{"compound": "SiHF adsorbed on Si-terminated Mo5Si3(110)", "method": "rev-vdW-DF2", "remark": "this method missed its lab check", "formation energy relative to HF(g), SiH4(g) and H2(g) [eV]": -2.00}
{"compound": "F on O's site in amorphous In-Zn oxide (In:Zn = 5:1)", "system": "at an O site originally bonded to In at 2.08 Å, In at 2.13 Å, In at 2.17 Å, In at 2.27 Å, Fermi level at the conduction band minimum, against ½F2 and ½O2", "method": "DFT-HSE06", "remark": "a learned potential made the glass; not checked against measurements; one site in one model; includes a lasting rearrangement of the glass", "energy of formation for charge state +1 [eV]": -1.53}
{"compound": "SiH2 adsorbed on Si/Ti-terminated C54-TiSi2(131) (axes a < b < c)", "method": "r²SCAN+rVV10//rev-vdW-DF2", "remark": "the same calculation in rev-vdW-DF2 missed its lab check", "formation energy (reference species: SiH4(g), H2(g)) [eV]": -1.40}
{"compound": "atomic Si adsorbed on Ni-terminated δ-Ni2Si(100) (axes b < a < c)", "method": "r²SCAN+rVV10//rev-vdW-DF2", "remark": "the same calculation in rev-vdW-DF2 missed its lab check; the surface itself rearranges", "formation energy (reference species: SiH4(g), H2(g)) [eV]": -0.56}
{"compound": "Rh(C2H5)Cl2(ads) on RhAl(110) with Al/Rh termination", "method": "rev-vdW-DF2", "remark": "this method missed its lab check", "formation energy referenced to solid Rh and gas-phase CH4, HCl and H2 [eV]": -0.30}
{"compound": "interstitial Cl in amorphous In-Ga-Zn-O with an In:Ga:Zn atomic ratio of 1:3:2", "system": "site where the -1 charge state is a chloride anion, Cl coordinated to one Ga at 2.39 Å and two Zn at 2.49 and 2.64 Å, EF at the conduction band edge, with respect to 1/2 Cl2", "method": "DFT-HSE06", "remark": "a learned potential made the glass; not checked against measurements; one site in one model", "energy of formation for charge state -1 [eV]": -1.03}
{"compound": "interstitial H near the a-HfO2/a-SiO2 interface", "system": "2.1 Å from interface 1 on the amorphous SiO2 side, bonded to 1 O when charged +1 and to 1 Hf + 1 Si when charged -1, EF at the valence-band top of amorphous HfO2, relative to molecular H2", "method": "DFT-HSE06", "remark": "one site in one model; not converged with the cell's size; its depth differs with its charge; not checked against measurements", "formation energy for a defect charge of -1 [eV]": 4.27}
{"compound": "F interstitial in amorphous In-Zn-O (In:Zn = 1:1)", "system": "at a site where it rests at charge -1 as a fluoride ion, with F bonded to Zn at 2.18 Å, In at 2.22 Å, In at 2.36 Å, In at 2.46 Å, Fermi level at the conduction band minimum, against ½F2", "method": "DFT-r2SCAN", "remark": "a learned potential made the glass; not checked against measurements; one site in one model", "energy of formation for charge state -1 [eV]": -3.16}
{"compound": "W((CH3)3CN)2(N(CH3)2) adsorbed on W(110)", "method": "RPBE//rev-vdW-DF2", "remark": "the same calculation in rev-vdW-DF2 missed its lab check", "formation energy referenced to solid W and gas-phase CH4, NH3 and H2 [eV]": 8.81}
{"compound": "interstitial oxygen in amorphous In2O3", "system": "at a site where it rests at charge 0 as a peroxide ion, with O bonded to In at 2.23 Å, In at 2.31 Å, In at 2.49 Å, and O bonded to In at 2.16 Å, In at 2.43 Å, Fermi level at the conduction band minimum, against ½O2", "method": "HISS", "remark": "a learned potential made the glass; not checked against measurements, and a related check on crystals missed; a single hole may be bound too weakly; one site in one model", "energy of formation for charge state -1 [eV]": 0.48}
{"compound": "OH adsorbed on Si-terminated NbSi2(10-12)", "method": "optB88-vdW//rev-vdW-DF2", "remark": "the same calculation in rev-vdW-DF2 missed its lab check", "formation energy (reference species: H2O(g), H2(g)) [eV]": -1.30}
{"compound": "one N atom replacing one O atom in a-InGaZnO4 at a reduced density of 5.24 g/cm³", "system": "O site, pre-defect bonds 1.86/1.90 Å to Ga and 2.03/2.27 Å to Zn, EF = EC, vs. ½N2 and ½O2", "method": "DFT-r2SCAN", "remark": "a learned potential made the glass; not checked against measurements, and a related check on crystals missed; a single hole may be bound too weakly; one site in one model", "energy of formation for charge state 0 [eV]": 4.56}
{"compound": "SiHCl adsorbed on Si-terminated tetragonal WSi2(112)", "method": "rev-vdW-DF2", "remark": "this method missed its lab check", "formation energy relative to SiH4(g), HCl(g) and H2(g) [eV]": -1.53}
{"compound": "Ta(CH3O)4N adsorbed on the nitrogen-terminated (10-11) face of epsilon-phase TaN", "method": "RPBE//rev-vdW-DF2", "remark": "the same calculation in rev-vdW-DF2 missed its lab check", "formation energy relative to Ta(s), CH4(g), H2O(g), NH3(g) and H2(g) [eV]": -0.05}
{"compound": "H_i near the HfO2/SiO2/Si0.75Ge0.25(001) interface (Si0.75Ge0.25 strained to Si)", "system": "1.6 Å into the amorphous SiO2 from interface 1, the upper (001) face of Si0.75Ge0.25 against SiO2, bonded to 1 O at charge +1, bonded to 1 Si at charge -1, Fermi level at the VBM of Si0.75Ge0.25, against H2 molecules", "method": "HISS", "remark": "one site in one model; a lower state of another sort isn't counted; not checked against measurements", "formation energy for a defect charge of 0 [eV]": 2.40}
{"compound": "CH on the γ-TiAl(110) surface terminated by Al", "method": "RPBE//rev-vdW-DF2", "remark": "the same calculation in rev-vdW-DF2 missed its lab check", "formation energy (reference species: CH4(g), H2(g)) [eV]": 1.13}